amorphous HfO2 between W(110) electrodes with 6.2 more O per nm², added N atom (bonded to 3 W at 2.00 to 2.16 Å and 1 Hf at 2.10 Å; 1.3 Å outside the electrode's outer plane) at N on O's site (1.3 Å outside the electrode's outer plane) in a stack by LAK ΔSCF on r²SCAN geometries (remark: atoms' shifts narrowly missed their lab check; one small model of the interface; the stack has a lower, rebuilt form; the oxide's binding energies are probably too high) -> N 1s BE (vs. E_F, calibrated to one measured line) 396.70 eV
hydroxylated (-111) facet of m-HfO2 bearing 2.3 terminal and 2.3 bridging OH groups plus 2.3 adsorbed H2O per nm², N atom (bonded to 2 C and Hf, and to Hf of the surface) of intact adsorbed Hf(NMe2)4, coverage 0.76 per nm² by PBEsol ΔSCF on r²SCAN+rVV10 geometries (remark: its lab check passed, but had no case like this; at best metastable, as a reacted form is lower; a bond of the surface opens) -> E_B(N 1s) (adsorbate-free surface E_vac = 0, calibrated to one experimental line) 403.07 eV
bare (100)-oriented germanium surface with asymmetric dimers in a primitive (2×2) pattern, N atom (bonded to 2 C and Hf) of intact adsorbed HfCp(NMe2)3, coverage 0.78 per nm² by r²SCAN ΔSCF on r²SCAN+rVV10 geometries (remark: its lab check passed, but had no case like this; partly dissociated, with a bond stretched by over 18%) -> E_B(N 1s) (adsorbate-free surface E_vac = 0, calibrated to one experimental line) 402.99 eV
(111) face of TiN with NH filling all positions of the missing next nitrogen layer, surface N atom (bonded to 3 Ti, and to Al of the adsorbate; level with the adsorbate-free surface's top heavy atom) beside intact adsorbed AlMe2Cl, coverage 1.08 per nm² by RPBE ΔSCF on r²SCAN+rVV10 geometries (remark: its lab check passed, but had no case like this; an idealized termination; a bond of the surface opens) -> N 1s binding energy (referenced to the Fermi level, calibrated to one measured line) 395.87 eV, ΔE_B(N 1s) relative to the substrate line -1.35 eV
hydroxylated wurtzite ZnO(0001) surface with 5.6 OH per nm² in bridge sites, N atom (bonded to 2 C and Hf, and to Zn of the surface) of intact adsorbed HfCp(NMe2)3, coverage 0.92 per nm² by r²SCAN ΔSCF on r²SCAN+rVV10 geometries (remark: its lab check passed, but had no case like this; the slab has an unscreened polarization field; partly dissociated, with a bond stretched by over 18%; the slab's own field lowers the top's lines by roughly 0.2 eV against the substrate's; a bond of the surface opens) -> E_B(N 1s) (adsorbate-free surface E_vac = 0, calibrated to one experimental line) 400.96 eV
Si0.5Ge0.5(100), with OH on each dimer's Si and H on its Ge, on alternate sides of the row, N atom (bonded to 2 C and Hf; one of 3 alike) of intact adsorbed Hf(NMe2)4, coverage 0.82 per nm² by HSE06 ΔSCF on r²SCAN+rVV10 geometries (remark: its lab check passed, but had no case like this; one random arrangement of the alloy; at best metastable, as a reacted form is lower) -> E_B(N 1s) (adsorbate-free surface E_vac = 0, calibrated to one experimental line) 402.39 eV
clean (100) surface of MgO, N atom (bonded to 2 C and Hf) of intact adsorbed Hf(NEtMe)4, coverage 0.71 per nm² by r²SCAN ΔSCF on r²SCAN+rVV10 geometries (remark: its lab check passed, but had no case like this) -> E_B(N 1s) (adsorbate-free surface E_vac = 0, calibrated to one experimental line) 401.75 eV
NH2/NH-terminated β-Si3N4(0001) with 6.0 NH2 nm⁻² and 6.0 NH nm⁻², N atom (in C2H10N3Si; bonded to H, N and Si) of the adsorbed product of the step N-SiH(NMe2)2* + N2H4 → N-SiH(NMe2)(NHNH2)* + HNMe2 (earlier: SiH(NMe2)3 binds at N-H and loses NMe2 as HNMe2), coverage 0.67 per nm² by r²SCAN ΔSCF on r²SCAN+rVV10 geometries (remark: its lab check passed, but had no case like this; the product may have lower forms) -> E_B(N 1s) (adsorbate-free surface E_vac = 0, calibrated to one experimental line) 403.21 eV, ΔE_B(N 1s) relative to the substrate line 2.79 eV, initial-state component of the N 1s binding energy shift with respect to the substrate line 1.78 eV, N 1s XPS shift due to final-state effects, measured from the substrate's own peak 1.01 eV
Si(100)-(2×1), with one NH2 and one H on each dimer, and every NH2 on the same side of the row, N atom (bonded to 3 Si of the surface) of reacted NF3 (split into N (on Si) and 3 × F (on Si)), coverage 0.85 per nm² by HSE06 ΔSCF on r²SCAN+rVV10 geometries (remark: other products may be lower) -> E_B(N 1s) (adsorbate-free surface E_vac = 0, calibrated to one experimental line) 401.37 eV
clean (10-10) surface of AlN, N atom (bonded to H and 2 Si, and to Al of the surface; donating an H bond to N) of intact adsorbed SiMe3(NHSiMe3), coverage 0.59 per nm² by PBEsol ΔSCF on r²SCAN+rVV10 geometries (remark: its lab check passed, but had no case like this; at best metastable, as a reacted form is lower) -> E_B(N 1s) (adsorbate-free surface E_vac = 0, calibrated to one experimental line) 404.01 eV, ΔE_B(N 1s) relative to the substrate line 2.65 eV
nitrided SiO2 film on a 4H-SiC(11-20) substrate, N atom (bonded to 3 Si at 1.73 to 1.75 Å; 4.4 Å from the defect's centre; 1.0 Å into the 4H-SiC from the interface) at interstitial H (charge -1; 2.4 Å into the amorphous SiO2 from the interface) in a stack by PBEsol ΔSCF on HSE06 geometries (remark: atoms' shifts narrowly missed their lab check; one small model of the interface) -> N 1s core-electron binding energy (CEBE) from the 4H-SiC VBM, with one-line calibration to experiment 396.30 eV
bare (010) face of beta-Ga2O3, N atom (in C2H6N; bonded to 2 C, and to 2 Ga of the surface) of reacted SiMe2(NMe2)2 (split into C4H12NSi (on Ga and O) and C2H6N (on Ga)), coverage 0.73 per nm² by PBEsol ΔSCF on r²SCAN+rVV10 geometries (remark: its lab check passed, but had no case like this; the surface is metastable, as it has a lower form; other products may be lower) -> E_B(N 1s) (adsorbate-free surface E_vac = 0, calibrated to one experimental line) 405.15 eV